Calculated properties

[r²SCAN+rVV10 with HSE06 band edges] CdI2-type HfS2, Nb at the Hf position: zero-phonon transition energy for hole capture by the q = 0 defect = 0.97 eV, Franck–Condon shift for hole capture at charge 0 = 0.32 eV, mean phonon energy ħω for hole capture at q = 0 = 34 meV, lower bound on the HR factor for hole capture at charge 0 = 9.3, classical barrier ΔEb for non-radiative hole capture in the 0 charge state = 0.33 eV, luminescence band maximum for radiative capture of a hole by the defect with charge 0 = 0.65 eV